First-principles data

formula	symmetry	case	observed	functional	result
monoclinic Hf3SnS8	P2	-	-	DFT (PBEsol)	volume 21.5 Å³/atom
tetragonal MgLaRu2Ge2	P4mm	-	-	PET-OMat-S (machine-learned potential)	bulk modulus 86 GPa
monoclinic Si2S3O	C2	+2% biaxial strain in the (010) plane	-	PET-OMAD-S (machine-learned potential)	volume 21.0 Å³/atom
cubic BAs	F-43m	at 6 GPa	BAs (zincblende, F-43m) at ambient pressure: a = 4.776 Å (298 K), density = 5.22 g/cm³ (300 K)	r2SCAN meta-GGA	lattice constant a 4.722 Å; density 5.410 g/cm³; mean distance to the nearest neighbour 2.045 Å; shortest distance from B to its first shell of neighbours 2.045 Å; longest distance from B to its first shell of neighbours 2.045 Å; change in volume -3.856 %